DFT results

RuY₂GeSi (space group C2/m, monoclinic) | DFT-r2SCAN | elastic modulus c46 -1.7 GPa
Al₃La₆Se₁₄ (space group P3, trigonal) | r2SCAN+rVV10 | resistivity–mean free path product along the worst axis 130 ×10⁻¹⁶ Ω m²
Pa₂MnS₅ (space group Pbam, orthorhombic) | DFT-r2SCAN | Fermi-level DOS including spin-orbit effects 0.17 per eV per atom
C₁₂H₁₂Cu₂O₄S₄ (space group P2₁/c, monoclinic) | r2SCAN+rVV10 | conduction-band effective mass 4.40 m_e
ZrCu₃Cs₂F₁₂ (space group P2₁/m, monoclinic) | DFT-r2SCAN | theoretical smallest direct gap 0.91 eV
C16H15N3 (space group P-1) | r2SCAN+rVV10 | shear modulus G 4.1 GPa | Young modulus 11.1 GPa | negative ratio of transverse to axial strain 0.34 | D_calc 1.39 g/cm³ | bulk modulus (K) 11.0 GPa | universal anisotropy factor A_U 4.9
CaSr₄Ge₃ (space group I4/mcm, tetragonal) | DFT-r2SCAN | germanium 4s occupation number per atom 1.7 | occupied Ge 4s band center relative to the Fermi level -7.27 eV | germanium 4p occupation number per atom 4.1 | occupied Ge 4p band center relative to the Fermi level -1.04 eV
CoKO₂ (space group I4̄2d, tetragonal) | r2SCAN+U | average QTAIM charge of K 0.84 e | average QTAIM charge of Co 1.60 e | average QTAIM charge of O -1.22 e
Sn₂PtNiZr₂ (space group Pm, monoclinic) | DFT-r2SCAN | r²SCAN energy gap without spin-orbit interaction 0.55 eV
RhBiO₃ (space group Cmcm, orthorhombic) | DFT-r2SCAN | elastic modulus c11 325 GPa | elastic modulus c12 87.5 GPa | elastic modulus c13 98.2 GPa | elastic modulus c22 204 GPa | elastic modulus c23 105 GPa | elastic modulus c33 284 GPa
IrPbF₇ (space group P1̄, triclinic) | r2SCAN+rVV10 | net spin moment 0.0 μB per atom
Zr₃Sc₂MgN₆ (space group C2/m, monoclinic) | DFT-r2SCAN | average QTAIM charge of Mg 1.72 e | average QTAIM charge of Sc 1.81 e | average QTAIM charge of Zr 2.15 e | average QTAIM charge of N -1.97 e